Task: estimate the GFN1-xTB (tight binding) result for hexagonal close-packed Pd (shear strain of +2.25% between the [1-100] and [0001] directions) (remark: without LO-TO splitting).
Answer: highest zone-center phonon frequency 182 cm-1

Q: What does PET-MAD-S 1.6 (machine-learned potential) give for Ba3PbTi2O9 [#99] (at a pressure of 15 GPa)?
A: The volume is 13 Å³/atom.

Task: estimate the rev-vdW-DF2+U result for BaSrHf2O6 [#123].
Answer: calculated band gap 3.7 eV

Task: estimate the r²SCAN result for KLiS2 [#156].
Answer: mean electron effective mass 0.64 m_e